First-principles data

Within DFT (PBEsol), a neutral Sn vacancy (site 3 of 3) in SrNb6Sn6 (P6/mmm, No. 191) (relative to the pure elements, supercell of 26 atoms) is found to have an E_f of 3.40 eV.

A neutral Se vacancy (site 2 of 4) in TaNb2WSe8 (Imm2, No. 44) (relative to the pure elements, supercell of 24 atoms) was studied in HSE06+D3(BJ) (remark: doubtful: it includes the strain energy of another functional's geometry), where its E_f equals 2.68 eV.

A neutral Te antisite on the vanadium site in VPt2S4Te2 (P-1, No. 2) (relative to the pure elements, supercell of 36 atoms) was studied in HSE06+D3(BJ) (remark: doubtful: it includes the strain energy of another functional's geometry), where its E_f equals 2.07 eV.

Within PET-OMat-S (machine-learned potential), a neutral In vacancy (next to 4 Ag and 8 In) in AgIn4 (I4/mmm, No. 139) (silver-rich, 25 atoms/cell) is found to have an E_f of 0.25 eV.

A neutral N vacancy (next to 4 In) in In5GaN6 (P2, No. 3) (relative to the pure elements, supercell of 24 atoms) was studied in DFT (PBEsol) (remark: doubtful: it relaxed to a cell whose proportions differ from the given one's by over 8%), where its E_f equals 1.50 eV.

Within PET-MAD-S 1.6 (machine-learned potential), a neutral Pt vacancy in MgPt2Al (I4/mmm) (32-atom cell, from the pure elements) is found to have an E_f of 1.93 eV.

Within DFT (PBEsol), a neutral Te vacancy (site 2 of 2) in La8GeTe4S3 (R-3m) (32-atom cell, from the pure elements) is found to have an E_f of 4.01 eV.

A neutral Nb antisite on the Pt site in Nb6VPt (I4/mmm, No. 139) (relative to the pure elements, supercell of 32 atoms) was studied in r2SCAN meta-GGA, where its E_f equals 1.22 eV.

A neutral S vacancy in ordered Cd0.75Zn0.25S0.25Se0.75 (Pm, No. 6) (relative to the pure elements, supercell of 32 atoms) was studied in HSE06 hybrid DFT (remark: doubtful: it includes the strain energy of another functional's geometry), where its E_f equals 2.93 eV.

A neutral C vacancy in Ti3Cr2C2N3 (R-3m, No. 166) (relative to the pure elements, supercell of 40 atoms) was studied in DFT (PBEsol), where its E_f equals 0.30 eV.

A neutral Co vacancy in Fe2CoNi3 (Cmmm) (36-atom cell, from the pure elements) was studied in DFT (PBEsol), where its E_f equals 1.86 eV.

A neutral Mg vacancy (site 2 of 3) in Mg3CdZn2S6 (Cm, No. 8) (relative to the pure elements, supercell of 36 atoms) was studied in r²SCAN+D3(BJ)-ATM, where its E_f equals 6.52 eV.